| Crystal | Case | Theory | Remark | Result |
|---|---|---|---|---|
| otherwise H-covered Si(001)-2×1, with its top two layers of Ge | reaction Cl* + H* → HCl(g) (recombinative desorption) at neighbouring atoms of two dimers in one row (Ge-Cl and Ge-H), 2.36 nm² cell | transition-state theory on RPBE//r²SCAN+rVV10 | r2SCAN+rVV10 missed its lab check on barriers; the products lie above the transition state; the saddle may be that of another motion | log10 of k in 1/s for the activated step at a temperature of 400 °C 1.7; log10 of k in 1/s for the activated step at a temperature of 600 °C 4.7; log10 of k in 1/s for the activated step at a temperature of 800 °C 6.5; log10 of k in 1/s for the activated step at a temperature of 1000 °C 7.8 |
| otherwise H-passivated Si(001)-2×1 surface with non-rebonded SB steps | reaction SiHCl3(g) → SiHCl2* + Cl* (dissociative adsorption) at two neighbouring atoms of a step's edge (bare Si and bare Si), 4.73 nm² cell | transition-state theory on r²SCAN+rVV10 | this method missed its lab check on barriers; a higher saddle may lie on the way; a spin crossing wasn't calculated | log k (base 10, s⁻¹) referenced to the adsorbed state, T = 800 °C 8.8; log k (base 10, s⁻¹) referenced to the adsorbed state, T = 1000 °C 9.3 |
| OH-terminated a-SiO2, 4.1 OH/nm² | etch step (*O)2SiF2 + HF(g) + HF(g) → (*O)SiF3 + *OH + HF(g) (HF breaking the Si-O back bond, with a second HF as the proton's relay; once the site has reacted with 1 HF), at a site where one Si atom starts bonded to F at 1.57, F at 1.58, O at 1.59, O at 1.61 Å, 1.45 nm² cell | transition-state theory on ωB97M-V//r²SCAN+rVV10 with a CCSD(T) cluster correction | r2SCAN+rVV10 missed its lab check on barriers; one patch of a glass that a learned potential made; one site of one small amorphous model; the surface is metastable, as it has a lower form | common logarithm of the elementary-step rate constant in s⁻¹ at 25 °C, referenced to the adsorbed state -12.2; common logarithm of the elementary-step rate constant in s⁻¹ at 250 °C, referenced to the adsorbed state -2.2; common logarithm of the elementary-step rate constant in s⁻¹ at 600 °C, referenced to the adsorbed state 3.0 |
| otherwise clean Si(001)-2×1, with one C atom just under the site | reaction H* + H* → H2(g) (recombinative desorption) at the two atoms of one dimer (Si-H and Si-H), 2.36 nm² cell | transition-state theory on r²SCAN+rVV10 | this method missed its lab check on barriers; a lower path may exist | log10 of k in 1/s for the activated step at a temperature of 400 °C -5.6; log10 of k in 1/s for the activated step at a temperature of 600 °C -1.2; log10 of k in 1/s for the activated step at a temperature of 800 °C 1.5; log10 of k in 1/s for the activated step at a temperature of 1000 °C 3.4 |
| clean Ge(001)-2x1 | reaction AsH2C(CH3)3(g) → AsHC(CH3)3* + H* (dissociative adsorption) at neighbouring atoms of two dimers in one row (bare Ge and bare Ge), 2.56 nm² cell | transition-state theory on HSE06-D3(BJ)//r²SCAN+rVV10 | r2SCAN+rVV10 missed its lab check on barriers | log k (base 10, s⁻¹) referenced to the adsorbed state, T = 300 °C 7.1; log k (base 10, s⁻¹) referenced to the adsorbed state, T = 400 °C 7.9; log k (base 10, s⁻¹) referenced to the adsorbed state, T = 500 °C 8.6 |
| β-Si3N4(0001) slab with 6.0 NH2 and 6.0 NH surface sites per nm² | reaction N-H* + SiH3(NiPr2) → N-SiH2(NiPr2)* + H2 (first ligand exchange), 1.50 nm² cell | transition-state theory on HSE06-D3(BJ)//r²SCAN+rVV10 | r2SCAN+rVV10 missed its lab check on barriers; a higher saddle may lie on the way | decadic logarithm of the unimolecular rate constant (s⁻¹) for reaction of the adsorbed complex at 100 °C -5.3; decadic logarithm of the unimolecular rate constant (s⁻¹) for reaction of the adsorbed complex at 200 °C -1.6; decadic logarithm of the unimolecular rate constant (s⁻¹) for reaction of the adsorbed complex at 300 °C 0.7; decadic logarithm of the unimolecular rate constant (s⁻¹) for reaction of the adsorbed complex at 400 °C 2.4 |